{"formula": "rhombohedral PtNi3Si4", "sg": "R3", "case": "Ge replacing Si (Ge_Si) (next to 6 Ni, 1 Pt and 6 Si), with 6.25% germanium", "xc": "LDA", "density of states within about 0.4 eV of the Fermi level [states/eV per atom]": 0.377}
{"formula": "W", "sg": "Im-3m", "case": "Mo substituting for W, 1 in 32", "xc": "r2SCAN+SOC", "density of states within about 0.4 eV of the Fermi level [states/eV per atom]": 0.399}
{"formula": "orthorhombic ordered Zr0.5Ti0.5Si", "sg": "Pmc2_1", "xc": "optB88-vdW", "density of states within about 0.4 eV of the Fermi level [states/eV per atom]": 0.389}
{"formula": "α-Sn", "case": "substitutional P dopant (P_Sn), 1-in-32 replacement", "xc": "r²SCAN", "remark": "doubtful", "density of states within about 0.4 eV of the Fermi level [states/eV per atom]": 0.128}
{"formula": "orthorhombic HfZrGa", "sg": "Ima2", "xc": "GGA-PBE", "density of states within about 0.4 eV of the Fermi level [states/eV per atom]": 0.984}
{"formula": "WReMoS3Se3", "case": "isolated sheet", "xc": "GGA-PBE", "remark": "doubtful", "density of states within about 0.4 eV of the Fermi level [states/eV per atom]": 0.351}
{"formula": "monoclinic TaWCN", "sg": "Cm", "xc": "r2SCAN+rVV10", "density of states within about 0.4 eV of the Fermi level [states/eV per atom]": 0.093}
{"formula": "rhombohedral CuZn", "sg": "R-3m", "case": "Mg replacing Zn (Mg_Zn), 1-in-16 replacement", "xc": "GGA-PBE", "density of states within about 0.4 eV of the Fermi level [states/eV per atom]": 0.271}
{"formula": "tetragonal CeIr2Si2", "sg": "P4/nmm", "xc": "LDA", "density of states within about 0.4 eV of the Fermi level [states/eV per atom]": 1.154, "spin polarisation near the Fermi level [%]": 10.65, "largest spin moment on one atom [μB]": 0.154}
{"formula": "SnGe5Si2", "sg": "P3m1", "case": "Sb substituting for Sn, 1 in 4", "xc": "r²SCAN", "density of states within about 0.4 eV of the Fermi level [states/eV per atom]": 0.174}
{"formula": "ZrMoSe2Te2", "sg": "Pm", "case": "neutral Se vacancy (site 2 of 2), 24-atom cell", "xc": "r2SCAN+rVV10", "density of states within about 0.4 eV of the Fermi level [states/eV per atom]": 0.500}
{"formula": "CsCl-type LaZn", "sg": "Pm-3m", "case": "Al substituting for Zn, 1 in 16", "xc": "GGA-PBE", "density of states within about 0.4 eV of the Fermi level [states/eV per atom]": 0.978}
{"formula": "tetragonal FePt2Ni", "sg": "P4/mmm", "xc": "GGA-PBE", "density of states within about 0.4 eV of the Fermi level [states/eV per atom]": 0.927, "spin polarisation near the Fermi level [%]": -48.13, "largest spin moment on one atom [μB]": 3.178}
{"formula": "trigonal HfMoS3Te", "sg": "P3m1", "xc": "GGA-PBE", "remark": "doubtful", "density of states within about 0.4 eV of the Fermi level [states/eV per atom]": 0.236}
{"formula": "hexagonal Hf3Sb", "sg": "P6_3/mmc", "xc": "LDA", "density of states within about 0.4 eV of the Fermi level [states/eV per atom]": 0.999}
{"formula": "trigonal Sn4SSe5Te2", "sg": "P3m1", "case": "Bi replacing Te (Bi_Te) (site 1 of 2), with 25% bismuth", "xc": "vdW-DF-cx", "density of states within about 0.4 eV of the Fermi level [states/eV per atom]": 0.336}
{"formula": "rhombohedral CdSnSb2", "sg": "R3m", "case": "P replacing Sb (P_Sb) (next to 1 Cd and 3 Sn), 1-in-14 replacement", "xc": "GGA-PBE", "density of states within about 0.4 eV of the Fermi level [states/eV per atom]": 0.292}
{"formula": "tetragonal WSi2", "sg": "I4/mmm", "xc": "GGA-PBE", "density of states within about 0.4 eV of the Fermi level [states/eV per atom]": 0.139}
{"formula": "orthorhombic LiZnSb", "sg": "Pmmn", "case": "Sr replacing Li (Sr_Li), doped at 1 in 8, biaxially strained by +0.5% in the (100) plane", "xc": "LAK", "density of states within about 0.4 eV of the Fermi level [states/eV per atom]": 0.096}
{"formula": "MnTe", "sg": "P63/mmc", "case": "neutral Mn interstitial, 32-atom cell", "xc": "r2SCAN+rVV10", "remark": "not the ground state", "density of states within about 0.4 eV of the Fermi level [states/eV per atom]": 0.551, "spin polarisation near the Fermi level [%]": 1.22, "net spin moment of the cell [μB]": 68.44, "largest spin moment on one atom [μB]": 4.011}
{"formula": "W4Mo2Ir3Ag3", "sg": "Pm", "case": "neutral Ag-on-Ir antisite (next to 2 Ag, 2 Ir, 4 Mo and 4 W), 24-atom cell", "xc": "vdW-DF", "density of states within about 0.4 eV of the Fermi level [states/eV per atom]": 0.665}
{"formula": "orthorhombic TiSi", "sg": "Cmmm", "case": "neutral H interstitial (H_i), 32-atom host supercell", "xc": "PW91", "density of states within about 0.4 eV of the Fermi level [states/eV per atom]": 0.570}
{"formula": "tetragonal Si3C", "sg": "P-4m2", "case": "Al replacing Si (Al_Si) (next to 4 Si), with 16.7% aluminum", "xc": "LAK", "density of states within about 0.4 eV of the Fermi level [states/eV per atom]": 0.193}
{"formula": "orthorhombic SnPb2SiGe4", "sg": "Amm2", "case": "neutral Pb-on-Si antisite defect (Pb_Si), 32-atom host supercell", "xc": "r²SCAN", "density of states within about 0.4 eV of the Fermi level [states/eV per atom]": 0.118}